Calculated properties

## In2WOF5 (space group #107), under 12 GPa pressure
DFT-r2SCAN results
lattice constant a: 5.548 Å
lattice constant c: 8.019 Å
density: 7.058 g/cm³
mean distance to the nearest neighbour: 2.074 Å
shortest distance from O to its first shell of neighbours: 1.730 Å
longest distance from O to its first shell of neighbours: 1.730 Å

## Sn3Se4 (space group #12), (001)-plane biaxial strain: -2%
DFT-r2SCAN results
lattice constant a: 15.18 Å
lattice constant b: 3.948 Å
lattice constant c: 7.153 Å
density: 5.790 g/cm³
mean distance to the nearest neighbour: 2.797 Å
shortest distance from Se to its first shell of neighbours: 2.768 Å

## Ge7C (space group #25)
DFT-r2SCAN results
lattice constant a: 3.816 Å
lattice constant b: 7.674 Å
lattice constant c: 5.398 Å
density: 5.467 g/cm³
mean distance to the nearest neighbour: 2.234 Å
shortest distance from Ge to its first shell of neighbours: 2.027 Å

## ordered In0.5Al0.5P0.5Sb0.5 (space group #17)
DFT-r2SCAN results
lattice constant a: 6.023 Å
lattice constant b: 6.029 Å
lattice constant c: 6.004 Å
density: 4.487 g/cm³
mean distance to the nearest neighbour: 2.529 Å

## CuAg7 (space group #123), (110)-plane biaxial strain: -1%
DFT-r2SCAN results
lattice constant a: 2.917 Å
lattice constant c: 15.47 Å
density: 10.33 g/cm³
mean distance to the nearest neighbour: 2.784 Å
shortest distance from Cu to its first shell of neighbours: 2.648 Å
longest distance from Cu to its first shell of neighbours: 2.917 Å

## AgPd6Hf (space group #65), P4/mmm-type ordering
DFT-r2SCAN results
lattice constant a: 5.609 Å
lattice constant b: 5.612 Å
lattice constant c: 7.981 Å
density: 12.23 g/cm³
mean distance to the nearest neighbour: 2.789 Å

## ZrSn2S4Te2 (space group #164), -1.5% strain applied along the [11-20] axis
r2SCAN+rVV10 results
lattice constant a: 3.794 Å
lattice constant c: 18.86 Å
density: 5.080 g/cm³
mean distance to the nearest neighbour: 2.661 Å
shortest distance from S to its first shell of neighbours: 2.587 Å
longest distance from S to its first shell of neighbours: 2.627 Å

## Sc2GeO4 (space group #166), under 4.5 GPa pressure
DFT-r2SCAN results
lattice constant a: 3.214 Å
lattice constant c: 28.82 Å
density: 4.376 g/cm³
mean distance to the nearest neighbour: 2.138 Å
shortest distance from O to its first shell of neighbours: 1.995 Å
longest distance from O to its first shell of neighbours: 2.351 Å